DFT results

According to r2SCAN+rVV10//rev-vdW-DF2, the reaction C2H2* → 2 CH* on Si-terminated C49-TiSi2(021) (axes a < c < b) (remark: not checked against measurements) has an energy of reaction with all species adsorbed separately of -0.95 eV.

At the rev-vdW-DF2 level, the reaction cyclo[CH(SiCl2)CHCHCHCH]* → cyclo[CH(SiCl)CHCHCHCH]* + Cl* on Si-terminated NbSi2(10-12) (remark: this method missed its lab check) shows an activation energy (Ea) relative to the adsorbed reactant state of 0.12 eV.

At the HSE06 (partly with r2SCAN force constants) + T-matrix and Boltzmann transport level, Hf on C's site in 3C-SiC in F-43m (neutral, Hf relaxed off the site, like an interstitial beside a vacancy) (remark: the same calculation in r2SCAN missed its lab check; may not be converged in the phonon mesh; from a small supercell, whose images affect the defect strongly) shows a phononic thermal conductivity at 300 K with 1 × 10¹⁷ defects per cubic centimeter of 535 W/(m K), a κL at 300 K with 1 × 10¹⁸ defects/cm³ of 497 W/(m K), a phononic thermal conductivity at 300 K with 1 × 10¹⁹ defects per cubic centimetre of 341 W/(m K) and a lattice heat conductivity for 1 × 10²⁰ defects per cubic centimetre at 300 K of 125 W/(m K).

At the ωB97X-D3(BJ) level, the gas-phase protolysis ScCp3 + HI → ScCp2I + CpH shows a Sc–C interatomic distance for the bond that reacts in the first reactant of 2.51 Å, a Sc–C Mayer bond order in the first reactant (reacting bond) of 1.66, a Hirshfeld charge of Sc in the first reactant of 0.43 e, a length of the reacting H–I bond in the second reactant of 1.61 Å and a Mayer's bond order for the reacting hydrogen-iodine bond in the second-listed reactant of 0.99.

According to ωB97X-D3(BJ), gaseous GeClI2 (name: chlorodiiodogermyl radical) has a harmonic vibrational frequency of mode 1 of 6 (ascending order) of 65 cm^-1, a harmonic vibrational frequency of mode 2 of 6 (ascending order) of 102 cm^-1, a harmonic vibrational frequency of mode 3 of 6 (ascending order) of 120 cm^-1, a harmonic vibrational frequency of mode 4 of 6 (ascending order) of 231 cm^-1, a harmonic vibrational frequency of mode 5 of 6 (ascending order) of 288 cm^-1 and a harmonic vibrational frequency of mode 6 of 6 (ascending order) of 424 cm^-1.

According to BEEF-vdW on rev-vdW-DF2 geometries, an ordered monolayer of the phosphonic acid C18H39O3P (R-PO(OH)2 → RPO3H* + H*, R = octadecyl, H* on a surface anion) on bare wurtzite ZnO(10-10) (remark: not checked against measurements; a small difference, which magnifies errors; at one density or more, protons moved, so the layer isn't quite the equation's product) has a reaction energy per additional molecule as coverage goes from 2.39 to 2.98 nm⁻² (negative if favourable) of -2.6 eV.

At the optB88-vdW//rev-vdW-DF2 level, SiH2CH3 on the Si-terminated PtSi(011) surface (axes b < a < c) (remark: the same calculation in rev-vdW-DF2 missed its lab check) shows an E_form (ref. CH4(g), SiH4(g), H2(g)) of -0.80 eV.

At the LAK level, AuInSr in Pnma, #62 (r2SCAN structure, axes b < a < c) shows an average Fermi velocity of 6.05 ×10⁵ m/s.

According to harmonic transition-state theory on optB88-vdW//rev-vdW-DF2, SiH2OH* → SiH2* + OH* on Ru(10-15) (remark: the same calculation in rev-vdW-DF2 missed its lab check on barriers; the barrier may be far too high, as the path may not begin at the reactant's lowest pose) has a log10 of the reverse rate constant in s⁻¹ at 300 °C, per site at unit coverages of 4.0.

At the r2SCAN+rVV10 level, WCl5 on clean Co(0001) (coverage 1.19 per nm², intact) shows a Bader charge on the adsorbate (net, positive for electron loss) of -1.14 e, a ΔWF on adsorption of 0.35 eV and an absolute Hirshfeld spin moment of the adsorbate of 1.55 μB.

At the LAK on r2SCAN geometries level, an O atom (bonded to 3 Ga; 3.67 Å from the defect) at an O vacancy (charge +2; the missing O was bonded to 3 Ga; nearest metals Ga at 2.2 Å, Ga at 2.2 Å, Ga at 2.8 Å, Ga at 3.3 Å and Zn at 3.4 Å) in amorphous Ga-Zn oxide (Ga:Zn = 2:1) (remark: such values missed their lab check; a learned potential made the glass; includes a lasting rearrangement of the glass) shows a NQCC C_Q for ¹⁷O of 4.40 MHz.

At the scalar-relativistic r2SCAN level, the rubidium–tantalum neutral-atom pair in isolation (lowest electronic state found, relative to the separate atoms) (remark: not checked against measurements) shows a pair potential V(r) at r = 0.8 Å of 562.6 eV, a pair potential V(r) at r = 0.9 Å of 350.7 eV and a pair potential V(r) at r = 1 Å of 223.9 eV.

At the transition-state theory on r2SCAN+rVV10 level, the reaction O-H* + SiMe3(NMe2) → O-SiMe3* + HNMe2 (SiMe3(NMe2) = (dimethylamino)trimethylsilane) on amorphous Ta2O5 with 4.7 OH/nm² (1.27 nm² cell, gas at 10 Pa) (remark: this method missed its lab check on sticking probabilities; a lower path may exist; one patch of a glass that a learned potential made; the slab has a lower form; with estimated vibrations) shows a log10 of the net rate per site in s⁻¹ at 150 °C, ignoring competing reactions of 4.4, a log10 of the net rate per site in s⁻¹ at 250 °C, ignoring competing reactions of 4.1, a log10 of the net rate per site in s⁻¹ at 350 °C, ignoring competing reactions of 3.6 and a log10 of the net rate per site in s⁻¹ at 450 °C, ignoring competing reactions of 3.0.

At the HSE06 on r2SCAN geometries level, a Ga atom (bonded to 5 O; to 4 O without the defect; 2.40 Å from the defect) at interstitial H (charge +1; as a hydroxyl; nearest metals Ga at 2.4 Å, Ga at 2.7 Å, Zn at 2.7 Å, Ga at 2.8 Å and Ga at 3.2 Å) in InGaZnO4 in the amorphous state (remark: such values missed their lab check; a learned potential made the glass; includes a lasting rearrangement of the glass) shows a ⁷¹Ga NMR quadrupolar coupling parameter C_Q of -9.5 MHz.

At the r²SCAN level, Co2Si2Y in I4/mmm, #139 (r2SCAN structure) shows a product of bulk resistivity and electron mean free path for current along a, with constant mean free path of 18.4 ×10⁻¹⁶ Ω m², a ρλ along the c axis at constant λ of 10.9 ×10⁻¹⁶ Ω m² and a ρλ (constant λ, from direction-averaged σ) of 14.9 ×10⁻¹⁶ Ω m².

At the PBEsol level, H atoms randomly occupying interstitial sites in Ta in Im-3m, #229 (3.0 per 100 lattice sites) shows a typical H–H NN distance of 4.31 Å, a typical distance d(H–Ta) to the closest Ta atom of 1.90 Å and a typical Ta–Ta NN distance of 2.82 Å.